Calculated properties

When the reaction Hacac → C5H7O2* + H* (by C-H scission; Hacac = acetylacetone (enol)) on bare Ru(0001) (1.01 nm² cell) is calculated with r²SCAN+rVV10, the C–H separation at the saddle point for the bond that breaks is 1.39 Å, the lower bound on the imaginary frequency along the reaction coordinate at the transition state is 690 cm^-1 and the ZPE correction to the transition-state energy, relative to the separated reactants is -0.16 eV.